Simulation summary

Y on the Al site at the 180° domain boundary on the (10-10) plane in wurtzite AlN, the zigzag inversion boundary IDB*, at +4% biaxial strain across the polar axis, charge 0, one defect per 94 Å² of wall; PBEsol on r²SCAN+rVV10 geometries (remark: not checked against measurements); binding energy between defect and domain wall, Eb > 0 for attraction 0.197 eV; magnitude of the defect energy difference between the two domains 0.000 eV
proton bound to O at the 180° domain wall on (11-20) in R3c LiNbO3, the Y wall, charge +1, defect at (0.875, 0.25, 0.625) of the non-polar parent's rhombohedral cell, one defect per 82 Å² of wall; HSE06 on r²SCAN+rVV10 geometries (remark: not checked against measurements; uncorrected for its images' field, which can attract the wall); binding energy between defect and domain wall, Eb > 0 for attraction 0.027 eV; magnitude of the defect energy difference between the two domains 0.001 eV
Si in place of Al paired with C in place of N at the 180° domain wall on (10-10) in wurtzite AlN, the zigzag inversion boundary IDB*, charge 0, defect at (0.333, 0.667, 0) and (-0.333, 0.333, 0) of the non-polar parent's cell, one defect per 93 Å² of wall; r²SCAN on r²SCAN+rVV10 geometries (remark: not checked against measurements); binding energy between defect and domain wall, Eb > 0 for attraction 0.054 eV; magnitude of the defect energy difference between the two domains 0.000 eV
substitutional La on the Hf site paired with one oxygen vacancy at the head-to-tail 90° (011) domain wall in Pca2₁ Hf0.5Zr0.5O2, a twin that exchanges b and c, by the operation (a,c,b), cations ordered in planes that alternate along a, charge +1, defect at (0, 0, 0) and (0.25, -0.25, -0.25) of the non-polar parent's cell, 3-fold O site, one defect per 75 Å² of wall; r²SCAN+rVV10 (remark: not checked against measurements; the periodic cell distorts the wall's potential step; the wall slides freely from some places; uncorrected for its images' field, which can attract the wall); binding energy between defect and domain wall, Eb > 0 for attraction 0.612 eV
Zr substituting for Hf at the 180° domain wall on (010) in ferroelectric orthorhombic (Pca2_1) Hf0.5Zr0.5O2, with the tetragonal pattern kept and the polar layers in register, cations ordered in planes that alternate along c, charge 0, defect at (0, 0, 0) of the non-polar parent's cell, one defect per 53 Å² of wall; LDA on r²SCAN+rVV10 geometries (remark: not checked against measurements); binding energy between defect and domain wall, Eb > 0 for attraction 0.022 eV; magnitude of the defect energy difference between the two domains 0.000 eV
(Al_Hf, V_O) defect pair at the 180° domain wall parallel to (100) in the polar orthorhombic Pca2₁ phase of HfO2, with the tetragonal pattern reversed and the polar layers in register, charge +1, defect at (0, 0, 0) and (-0.25, -0.25, 0.25) of the non-polar parent's cell, 3-fold O site, one defect per 51 Å² of wall; r²SCAN on r²SCAN+rVV10 geometries (remark: not checked against measurements; the wall slides freely from some places; uncorrected for its images' field, which can attract the wall); binding energy between defect and domain wall, Eb > 0 for attraction 0.699 eV
Gd substituting for Hf at the 180° domain wall on (010) in ferroelectric orthorhombic (Pca2_1) HfO2, with the tetragonal pattern kept and the polar layers in register, charge -1, defect at (0, 0, 0) of the non-polar parent's cell, one defect per 53 Å² of wall; r²SCAN+rVV10 (remark: not checked against measurements; uncorrected for its images' field, which can attract the wall); binding energy between defect and domain wall, Eb > 0 for attraction 0.066 eV; magnitude of the defect energy difference between the two domains 0.001 eV
N substituting for O at the 180° domain wall on (100) in ferroelectric orthorhombic (Pca2_1) HfO2, with the tetragonal pattern kept and the polar layers in register, charge -1, defect at (0.25, 0.75, 0.25) of the non-polar parent's cell, 3-fold O site, one defect per 51 Å² of wall; r²SCAN+rVV10 (remark: not checked against measurements; the fixed cell favours places midway through a step; uncorrected for its images' field, which can attract the wall); binding energy between defect and domain wall, Eb > 0 for attraction 0.071 eV
Al substituting for Hf at the 180° domain wall on (010) in ferroelectric orthorhombic (Pca2_1) Hf0.5Zr0.5O2, with the tetragonal pattern kept and the polar layers in register, cations ordered in planes that alternate along c, at -2% biaxial strain across the polar axis, charge -1, defect at (0, 0, 0) of the non-polar parent's cell, one defect per 53 Å² of wall; r²SCAN+rVV10 (remark: not checked against measurements; the periodic cell distorts the wall's potential step; a lower state, in which the wall leaves or distant rows reverse, isn't counted; uncorrected for its images' field, which can attract the wall); binding energy between defect and domain wall, Eb > 0 for attraction 0.341 eV
Y substituting for Hf at the 180° domain wall on (100) in ferroelectric orthorhombic (Pca2_1) Hf0.5Zr0.5O2, with the tetragonal pattern reversed and the polar layers in register, cations ordered in planes that alternate along c, charge -1, defect at (0, 0, 0) of the non-polar parent's cell, one defect per 51 Å² of wall; LDA on r²SCAN+rVV10 geometries (remark: not checked against measurements; uncorrected for its images' field, which can attract the wall); binding energy between defect and domain wall, Eb > 0 for attraction 0.111 eV; magnitude of the defect energy difference between the two domains 0.002 eV
substitutional Fe_Ti at the 180° domain boundary on (100) in tetragonal PbTiO3, with a and b clamped to SrTiO3, charge -1, defect at (0.5, 0.5, 0.5) of the non-polar parent's cell, one defect per 65 Å² of wall; PBEsol on r²SCAN+rVV10 geometries (remark: not checked against measurements; uncorrected for its images' field, which can attract the wall); binding energy between defect and domain wall, Eb > 0 for attraction 0.047 eV; magnitude of the defect energy difference between the two domains 0.001 eV
substitutional F_O at the 180° domain boundary on (100) in tetragonal PbTiO3, with a and b clamped to SrTiO3, charge +1, defect at (0.5, 0.5, 0) of the non-polar parent's cell, one defect per 65 Å² of wall; r²SCAN on r²SCAN+rVV10 geometries (remark: not checked against measurements; uncorrected for its images' field, which can attract the wall); binding energy between defect and domain wall, Eb > 0 for attraction 0.164 eV; magnitude of the defect energy difference between the two domains 0.001 eV
Si in place of Hf paired with a vacancy of O at the 180° domain wall on (010) in polar orthorhombic (Pca21) Hf0.5Zr0.5O2, with the tetragonal pattern reversed and the polar layers in register, which is locally Pbca, cations ordered in planes that alternate along c, charge 0, defect at (0, 0, 0) and (0.25, -0.25, 0.25) of the non-polar parent's cell, 3-fold O site, one defect per 53 Å² of wall; HSE06 on r²SCAN+rVV10 geometries (remark: not checked against measurements; the defect partly reverses its neighbours); binding energy between defect and domain wall, Eb > 0 for attraction -0.027 eV; magnitude of the defect energy difference between the two domains 0.000 eV
a vacancy of O at the 180° domain wall on (010) in polar orthorhombic (Pca21) HfO2, with the tetragonal pattern reversed and the polar layers in register, which is locally Pbca, charge +2, defect at (0.25, 0.25, 0.25) of the non-polar parent's cell, 4-fold O site, one defect per 53 Å² of wall; PBEsol on r²SCAN+rVV10 geometries (remark: not checked against measurements; a lower form on the path isn't counted; uncorrected for its images' field, which can attract the wall); binding energy between defect and domain wall, Eb > 0 for attraction -0.003 eV
an interstitial Li at the 180° domain wall on (010) in polar orthorhombic (Pca21) Hf0.5Zr0.5O2, with the tetragonal pattern reversed and the polar layers in register, which is locally Pbca, cations ordered in planes that alternate along c, charge +1, defect at (0, 0, 0.5) of the non-polar parent's cell, one defect per 53 Å² of wall; PBEsol on r²SCAN+rVV10 geometries (remark: not checked against measurements; uncorrected for its images' field, which can attract the wall); binding energy between defect and domain wall, Eb > 0 for attraction -0.002 eV; magnitude of the defect energy difference between the two domains 0.000 eV
silicon substituted for hafnium at the head-to-tail 90° domain wall on the (011) plane of HfO2 (space group Pca2_1), a twin that exchanges b and c, by the operation (a,c,b), charge 0, defect at (0.5, 0.5, 0) of the non-polar parent's cell, one defect per 74 Å² of wall; PBEsol on r²SCAN+rVV10 geometries (remark: not checked against measurements; the wall slides freely from some places); binding energy between defect and domain wall, Eb > 0 for attraction 0.737 eV
Mg on the Al site at the 180° domain boundary on the (21-30) plane in wurtzite AlN, an IDB* with a kink every 2½ cells, whose step moves those kinks, charge -1, one defect per 123 Å² of wall; HSE06 on r²SCAN+rVV10 geometries (remark: not checked against measurements; uncorrected for its images' field, which can attract the wall); binding energy between defect and domain wall, Eb > 0 for attraction 0.070 eV; magnitude of the defect energy difference between the two domains 0.000 eV
complex of substitutional manganese on the titanium site and one oxygen vacancy at a (100) 180° domain wall in tetragonal PbTiO3, with a and b clamped to SrTiO3, charge 0, defect at (0.5, 0.5, 0.5) and (0.5, 0, 0.5) of the non-polar parent's cell, one defect per 65 Å² of wall; LDA on r²SCAN+rVV10 geometries (remark: not checked against measurements); binding energy between defect and domain wall, Eb > 0 for attraction 0.480 eV; magnitude of the defect energy difference between the two domains 0.002 eV
O on the N site at the 180° domain boundary on the (10-10) plane in wurtzite AlN, the zigzag inversion boundary IDB*, charge +1, one defect per 93 Å² of wall; PBEsol on r²SCAN+rVV10 geometries (remark: not checked against measurements; uncorrected for its images' field, which can attract the wall); binding energy between defect and domain wall, Eb > 0 for attraction 0.131 eV; magnitude of the defect energy difference between the two domains 0.000 eV
(Y_Zr, V_O) defect pair at the 180° domain wall parallel to (100) in the polar orthorhombic Pca2₁ phase of ZrO2, with the tetragonal pattern kept and the polar layers in register, charge +1, defect at (0, 0, 0) and (0.25, -0.25, 0.25) of the non-polar parent's cell, 3-fold O site, one defect per 51 Å² of wall; r²SCAN on r²SCAN+rVV10 geometries (remark: not checked against measurements; the defect changes its form as the wall passes; a layer can be half reversed, so the wall's places are only nominal; the wall slides freely from some places; the fixed cell favours places midway through a step; the wall is held partway through a step, so it depends on the defects' spacing; uncorrected for its images' field, which can attract the wall); binding energy between defect and domain wall, Eb > 0 for attraction 0.477 eV
Mg substituting for Ga paired with O substituting for N at the 180° domain wall on (21-30) in wurtzite GaN, an IDB* with a kink every 2½ cells, whose step moves those kinks, charge 0, defect at (0.333, 0.667, 0) and (-0.333, 0.333, 0) of the non-polar parent's cell, one defect per 87 Å² of wall; r²SCAN+rVV10 (remark: not checked against measurements); binding energy between defect and domain wall, Eb > 0 for attraction 0.252 eV; magnitude of the defect energy difference between the two domains 0.000 eV
Ce in place of Hf at the head-to-tail 90° domain wall on (011) in polar orthorhombic (Pca21) HfO2, a twin that exchanges b and c, by the operation (a,c,b), charge 0, defect at (0, 0, 0) of the non-polar parent's cell, one defect per 74 Å² of wall; HSE06 on r²SCAN+rVV10 geometries (remark: not checked against measurements; the wall slides freely from some places); binding energy between defect and domain wall, Eb > 0 for attraction 0.075 eV
B on the Al site at the 180° domain boundary on the (21-30) plane in wurtzite AlN, an IDB* with a kink every 2½ cells, whose step moves those kinks, at -2% biaxial strain across the polar axis, charge 0, one defect per 81 Å² of wall; r²SCAN on r²SCAN+rVV10 geometries (remark: not checked against measurements); binding energy between defect and domain wall, Eb > 0 for attraction 0.307 eV; magnitude of the defect energy difference between the two domains 0.000 eV
Hf on the Al site at the 180° domain boundary on the (21-30) plane in wurtzite AlN, an IDB* with a kink every 2½ cells, whose step moves those kinks, at +2% biaxial strain across the polar axis, charge +1, one defect per 82 Å² of wall; LDA on r²SCAN+rVV10 geometries (remark: not checked against measurements; uncorrected for its images' field, which can attract the wall); binding energy between defect and domain wall, Eb > 0 for attraction 0.112 eV; magnitude of the defect energy difference between the two domains 0.000 eV
Zn on the Al site at the 180° domain boundary on the (21-30) plane in wurtzite AlN, an IDB* with a kink every 2½ cells, whose step moves those kinks, charge -1, one defect per 82 Å² of wall; HSE06 on r²SCAN+rVV10 geometries (remark: not checked against measurements; uncorrected for its images' field, which can attract the wall); binding energy between defect and domain wall, Eb > 0 for attraction 0.041 eV; magnitude of the defect energy difference between the two domains 0.000 eV
a vacancy of O at the 180° domain wall on (010) in polar orthorhombic (Pca21) ZrO2, with the tetragonal pattern reversed and the polar layers in register, which is locally Pbca, charge +2, defect at (0.25, 0.25, 0.25) of the non-polar parent's cell, 4-fold O site, one defect per 54 Å² of wall; LDA on r²SCAN+rVV10 geometries (remark: not checked against measurements; uncorrected for its images' field, which can attract the wall); binding energy between defect and domain wall, Eb > 0 for attraction -0.002 eV; magnitude of the defect energy difference between the two domains 0.002 eV
Hf on the Ga site at the 180° domain boundary on the (21-30) plane in wurtzite GaN, an IDB* with a kink every 2½ cells, whose step moves those kinks, charge +1, one defect per 87 Å² of wall; HSE06 on r²SCAN+rVV10 geometries (remark: not checked against measurements; uncorrected for its images' field, which can attract the wall); binding energy between defect and domain wall, Eb > 0 for attraction 0.115 eV; magnitude of the defect energy difference between the two domains 0.000 eV
N in place of O at the 180° domain wall on (11-20) in R3c LiNbO3, the Y wall, charge -1, defect at (0.625, 0.875, 0.25) of the non-polar parent's rhombohedral cell, one defect per 82 Å² of wall; r²SCAN+rVV10 (remark: not checked against measurements; the two domains differ here, though by symmetry they shouldn't; uncorrected for its images' field, which can attract the wall); binding energy between defect and domain wall, Eb > 0 for attraction -0.005 eV; magnitude of the defect energy difference between the two domains 0.033 eV
H on the O site at the 180° domain boundary on the (21-30) plane in wurtzite ZnO, an IDB* with a kink every 2½ cells, whose step moves those kinks, charge +1, one defect per 89 Å² of wall; r²SCAN on r²SCAN+rVV10 geometries (remark: not checked against measurements; uncorrected for its images' field, which can attract the wall); binding energy between defect and domain wall, Eb > 0 for attraction 0.262 eV; magnitude of the defect energy difference between the two domains 0.003 eV
Mg on the Ga site at the 180° domain boundary on the (10-10) plane in wurtzite GaN, the zigzag inversion boundary IDB*, charge -1, one defect per 99 Å² of wall; LDA on r²SCAN+rVV10 geometries (remark: not checked against measurements; uncorrected for its images' field, which can attract the wall); binding energy between defect and domain wall, Eb > 0 for attraction 0.104 eV; magnitude of the defect energy difference between the two domains 0.000 eV
Ga in place of Zn at the 180° domain wall on (10-10) in wurtzite ZnO, the zigzag inversion boundary IDB*, charge +1, one defect per 101 Å² of wall; PBEsol on r²SCAN+rVV10 geometries (remark: not checked against measurements; uncorrected for its images' field, which can attract the wall); binding energy between defect and domain wall, Eb > 0 for attraction 0.086 eV; magnitude of the defect energy difference between the two domains 0.001 eV
(Y_Hf, V_O) defect pair at the 180° domain wall parallel to (010) in the polar orthorhombic Pca2₁ phase of HfO2, with the tetragonal pattern reversed and the polar layers in register, which is locally Pbca, charge +1, defect at (0, 0, 0) and (-0.25, -0.25, -0.25) of the non-polar parent's cell, 3-fold O site, one defect per 53 Å² of wall; HSE06 on r²SCAN+rVV10 geometries (remark: not checked against measurements; uncorrected for its images' field, which can attract the wall); binding energy between defect and domain wall, Eb > 0 for attraction -0.012 eV; magnitude of the defect energy difference between the two domains 0.661 eV